A substitutional Au impurity at the Si site in 4H-SiC (4H, Si(h) site, charge state -1, 2 unpaired electrons) was studied in r²SCAN (remark: the force constants are rough; sensitive to a small gap between the defect's levels), where its stretching force constant between Au and C (the nearest C) equals 8.2 eV/Å² and its stretching force constant between Au and C (the 2nd to 4th nearest C) equals 6.6 eV/Å².